Calculated properties

Calculations on Lu₂PtHg (space group Fm-3m) with r2SCAN yield a cell volume per atom of 21.5 A^3/atom.
With r2SCAN+rVV10, we obtain for Cu₃In₃Te₄I₄ (space group P-4) a DOS effective mass of electrons m_de of 0.16 mₑ, a lightest principal electron mass of 0.15 mₑ, a maximum directional electron effective mass of 0.23 mₑ, an energy of the next band above the CBM at the same k-point, relative to the CBM of 0.48 eV, a valence-band DOS effective mass of 2.01 mₑ and a minimum eigenvalue of the hole effective-mass tensor of 0.62 mₑ.